First-principles data

Calculations on the gas-phase ion-pair formation e⁻ + GeH3Me → GeH2Me⁺ + H⁻ + e⁻ with r²SCAN-D4//ωB97X-D3(BJ) (remark: not checked against measurements) yield a thermochemical threshold energy at 0 K of 10.24 eV. With transition-state theory on ωB97M-V//r²SCAN+rVV10, we obtain for the reaction [CHO2]* + HfCl4 → Cl* + [CHO2]HfCl3* at a full inhibitor layer of HCOOH (bound by HCOOH + OH* → CHO2* + H2O; 6.7 per nm²), less one molecule per cell, on amorphous HfO2 with 6.7 OH per nm² (1.19 nm² cell, gas at 10 Pa) (remark: not checked against measurements; from a constrained structure, not a true saddle; in the adsorbed product the ligand only bridges to the surface; one patch of a glass that a learned potential made; other bonds change too; the product can fall back, so it assumes a further step that takes 1 s; with estimated vibrations) a log10 of the net rate per site in s⁻¹, ignoring competing reactions (150 °C) of 0.2, a log10 of the net rate per site in s⁻¹, ignoring competing reactions (250 °C) of -0.7 and a log10 of the net rate per site in s⁻¹, ignoring competing reactions (350 °C) of -2.7. Calculations on CH₂CHC(O)CCHC* + O* → CHCHC(O)CCHC* + OH* on Mo(110) with RPBE//rev-vdW-DF2 (remark: not checked against measurements) yield a reaction energy (each species adsorbed separately) of 0.65 eV. With RPBE//rev-vdW-DF2, we obtain for Ru(PF<sub>3</sub>)<sub>4</sub> adsorbed on Ru/Si-terminated CsCl-type RuSi(110) (remark: the same calculation in rev-vdW-DF2 missed its lab check) a formation energy (against Ru(s), HF(g), PH3(g) and H2(g)) of -4.75 eV. Calculations on the ligand transfer F* + Al(CH3)3 → CH3* + AlF(CH3)2, which hands CH3 to a top Sn atom (originally bonded to 6 F) on (001) surface of SnF<sub>4</sub> (A = 1.65 nm² per surface cell) with transition-state theory on RPBE//r²SCAN+rVV10 (remark: r2SCAN+rVV10 missed its lab check on barriers; a higher saddle may lie on the way; a lower path may exist) yield a log10 of the rate of crossing the barrier in s⁻¹ (from the gas at 1 Torr, per free site, 150 °C) of -11.9, a log10 of the rate of crossing the barrier in s⁻¹ (from the gas at 1 Torr, per free site, 250 °C) of -9.9 and a log10 of the rate of crossing the barrier in s⁻¹ (from the gas at 1 Torr, per free site, 350 °C) of -8.4. Calculations on the V<sub>Si</sub>–B<sub>Si</sub> center in zinc-blende Si<sub>0.5</sub>Ge<sub>0.5</sub> (an ordered alloy, charge -1, spin 1, about Cs symmetry, nucleus: Ge with 3 Si at 2.42 to 2.43 Å, 3.54 Å from the atom with the most spin, mean of 2 alike) with HSE yield a net spin on the atom (in its Voronoi cell) of 0.330 electrons, a net s spin on the atom (in its PAW sphere) of 0.057 electrons, a net p spin on the atom (in its PAW sphere) of 0.140 electrons and a net d spin on the atom (in its PAW sphere) of 0.001 electrons. With RPBE//rev-vdW-DF2, we obtain for a SiHI<sub>2</sub> surface species on tetragonal MoSi<sub>2</sub>(110) with Mo and Si in the outermost layer (remark: the same calculation in rev-vdW-DF2 missed its lab check; some starts fell apart, so it may be short-lived) a formation energy (against HI(g), SiH4(g) and H2(g)) of -2.54 eV. Calculations on a Sn atom (in C6H18N3Sn; bonded to 3 N, and to Ru of the surface) of reacted Sn(NMe2)4 (split into C6H18N3Sn (on Al and Ru) and C2H6N (on Al and Ru)) on bare, unpassivated (110) RuAl (surface coverage 1.00 nm⁻²) with r²SCAN+rVV10 (remark: other products may be lower) yield a shortest bond length Sn-N of 2.05 Å, a longest bond length Sn-N of 2.29 Å, a bond length Sn-Ru (to the surface) of 2.53 Å and a height above the adsorbate-free surface's top heavy atom of 2.5 Å.